First-principles data

WC run on Al₂ScN₃ (space group I4̄m2) (remark: without LO-TO splitting) finished: highest zone-center phonon = 746 cm⁻¹
r2SCAN run on monoclinic PbBaO₃, cell parameters taken from SrPbO₃ (remark: without LO-TO splitting) finished: highest zone-center phonon = 638 cm⁻¹
PBEsol run on Cu2ZnSnO4 (space group C2/m) (remark: without LO-TO splitting) finished: highest zone-center phonon = 665 cm⁻¹
r2SCAN run on PbTlRh₂Ca (space group I4mm), 5 GPa (remark: without LO-TO splitting) finished: highest zone-center phonon = 209 cm⁻¹
PBEsol run on Ga4SiO8 (space group C2/m), +4.5% biaxial strain in the (001) plane, other dimensions held (remark: without LO-TO splitting) finished: highest zone-center phonon = 778 cm⁻¹
SevenNet-l3i5 (machine-learned potential) run on Pd5Zn (space group Cmmm) (remark: without LO-TO splitting) finished: highest zone-center phonon = 186 cm⁻¹
r2SCAN run on Al₃InP₃Sb (space group Pmm2), (001) plane strained biaxially by -1.5% (remark: without LO-TO splitting) finished: highest zone-center phonon = 440 cm⁻¹
GAM run on Ru₂HfGe (space group P4/mmm) (remark: without LO-TO splitting) finished: highest zone-center phonon = 251 cm⁻¹
PET-MAD-S 1.6+D3(BJ) (machine-learned potential) run on In3Al2AsSb4 (space group R3m), at 2 GPa (remark: without LO-TO splitting) finished: highest zone-center phonon = 369 cm⁻¹
rVV10 run on YSbSe₄ (space group P1̄), 0.5 GPa (remark: without LO-TO splitting) finished: highest zone-center phonon = 244 cm⁻¹
MACE-MPA-0 (machine-learned potential) run on TiBa₂OS₃ (space group Immm) (remark: without LO-TO splitting) finished: highest zone-center phonon = 322 cm⁻¹
PET-OMat-S (machine-learned potential) run on NbCa₅O₆ (space group C2/m), -1.2% uniaxial strain parallel to [100] (remark: without LO-TO splitting) finished: highest zone-center phonon = 428 cm⁻¹
HSE06 run on ZnCaN (space group P4₂/mmc) (remark: without LO-TO splitting) finished: highest zone-center phonon = 647 cm⁻¹
optB88-vdW run on ZnPt₂Ir (space group P4/mmm) (remark: without LO-TO splitting) finished: highest zone-center phonon = 206 cm⁻¹
MACE-MPA-0 (machine-learned potential) run on ZrHfSr₂P₄ (space group P2/m) (remark: without LO-TO splitting) finished: highest zone-center phonon = 307 cm⁻¹
PBEsol run on Ta2Pd (space group P4/nmm) (remark: without LO-TO splitting) finished: highest zone-center phonon = 191 cm⁻¹